When an O atom (neighbours Ga at 1.84 Å (which has 4 O), In at 2.17 Å (6 O), In at 2.21 Å (4 O); 2.61 Å from the defect) at an O vacancy (charge +1; the missing O was bonded to 3 In and 1 Ga; nearest metals In at 2.0 Å, In at 2.1 Å, In at 2.4 Å, Ga at 2.4 Å and Ga at 2.9 Å) in amorphous InGaZnO4 (a-InGaZnO4) is calculated with LAK on r²SCAN geometries (remark: not checked against measurements; a learned potential made the glass; this form is never the stable one in HSE06), the contact hyperfine parameter for O-17 is -56.3 MHz, the ¹⁷O hyperfine coupling Axx (smallest-magnitude principal value) is -46.7 MHz, the intermediate-magnitude ¹⁷O A-tensor principal component is -47.0 MHz and the ¹⁷O hyperfine principal value (largest in magnitude) is -75.3 MHz.